Simulation summary

## CoFe in P-6m2, No. 187
r²SCAN+rVV10 results
remark: doubtful: a missing or small moment may come from starting with too little spin, or none
average DOS within approximately ±0.2 eV of the Fermi level: 1.664 states/eV per atom
average band velocity magnitude at E_F: 2.645 10⁵ m/s

## TiOsP in P-62m, No. 189
DFT-LDA results
average DOS within approximately ±0.2 eV of the Fermi level: 0.724 states/eV per atom